{"compound": "KAgZn3S3O", "space_group": "Cm", "method": "SOGGA", "remark": "doubtful: it includes the strain energy of another functional's geometry", "energy of mixing from KAgZn3O4 and KAgZn3S4 in the Cm structure [meV/atom]": 35.14}
{"compound": "CsRbTeF6", "space_group": "P3", "system": "+0.5% biaxial strain in the (0001) plane", "method": "r²SCAN+SOC", "volume [Å³ per atom]": 18.9}
{"compound": "AuSn intermetallic", "space_group": "P-6m2", "system": "on the lattice of AuAl", "method": "r2SCAN", "remark": "without LO-TO splitting", "highest zone-center phonon [cm⁻¹]": 207}
{"compound": "scandium aluminum nitride (Sc2AlN3)", "space_group": "I4/mmm", "method": "HSE06", "lattice constant a [Å]": 3.111, "lattice constant c [Å]": 12.99, "density [g/cm³]": 4.199, "mean distance to the nearest neighbour [Å]": 2.085, "shortest distance from N to its first shell of neighbours [Å]": 2.063, "longest distance from N to its first shell of neighbours [Å]": 2.325}
{"compound": "strontium indium oxide (Sr2InO4)", "space_group": "I4/mmm", "method": "r2SCAN", "density of states within about 0.2 eV of the Fermi level [states/eV per atom]": 0.944}
{"compound": "InAl3Ga2N6", "space_group": "Cm", "system": "-1.5% biaxial strain in the (001) plane", "method": "PET-OMAD-S+D3(BJ) (machine-learned potential)", "volume [Å³ per atom]": 11.1}
{"compound": "Si3P4", "space_group": "P63/m", "method": "PBEsol", "remark": "doubtful", "density of states within about 0.4 eV of the Fermi level [states/eV per atom]": 0.173}
{"compound": "K2ScF5", "space_group": "P4/mmm", "method": "PBEsol", "lowest optical phonon at the zone centre (negative if imaginary) [cm⁻¹]": -62.05, "mean electronic relative permittivity": 1.969, "long-wavelength refractive index (mean over directions)": 1.403, "birefringence (extraordinary less ordinary index)": 0.019}
{"compound": "sodium iridium fluoride (NaIrF6)", "space_group": "R-3m", "method": "r2SCAN", "density [g/cm³]": 5.110, "mean distance to the nearest neighbour [Å]": 1.986, "lattice constant a [Å]": 7.272, "lattice constant c [Å]": 7.008, "mean distance from the Na site to its 12 nearest neighbours [Å]": 2.756}
{"compound": "palladium platinum tin sulfide (PdPtSn2S8)", "space_group": "P-1", "system": "+1.2% biaxial strain in the (100) plane", "method": "PET-MAD-S 1.6+D3(BJ) (machine-learned potential)", "volume [Å³ per atom]": 21.1}
{"compound": "hafnium vanadium molybdenum oxide (HfV2MoO6)", "space_group": "R3", "method": "PBEsol", "remark": "doubtful", "formation energy [eV per atom]": -2.35}
{"compound": "magnesium mercury sulfide (MgHgS2)", "space_group": "P3m1", "system": "+2.25% uniaxial strain along [1-100]", "method": "PBEsol", "remark": "without LO-TO splitting", "highest zone-center phonon [cm⁻¹]": 348}
{"compound": "Fe5Al4Si", "space_group": "P4/mmm", "method": "HSE06", "remark": "doubtful: the cell isn't fully relaxed", "density of states within about 0.2 eV of the Fermi level [states/eV per atom]": 0.290, "spin polarisation near the Fermi level [%]": -28.50, "largest spin moment on one atom [μB]": 2.997}
{"compound": "Sc3Co6AlIn2 intermetallic", "space_group": "C2/m", "method": "BEEF-vdW", "volume [Å³ per atom]": 14.6}
{"compound": "CaZrO3", "space_group": "R-3", "observed": "CaZrO3 (GdFeO3-type perovskite, Pnma): bulk modulus = 154 GPa (isothermal, from high-pressure compression)", "method": "MACE-MPA-0 (machine-learned potential)", "bulk modulus [GPa]": 115}
{"compound": "BaAl2Zn2 intermetallic", "space_group": "I4/mmm", "method": "rev-vdW-DF2", "volume [Å³ per atom]": 22.7}